Computed values

V_O + H near the interface of m-HfO2(001) on amorphous SiO2, 0.5 Å from interface 2 in m-HfO2
functional: TASK
remark: one site in one model; the passivant doesn't stay bonded at the defect; includes a wider rearrangement of the stack; its depth differs with its charge; the same calculation in HSE06 missed its lab check
transition level above valence band of monoclinic HfO2 (+3/+1): 2.10 eV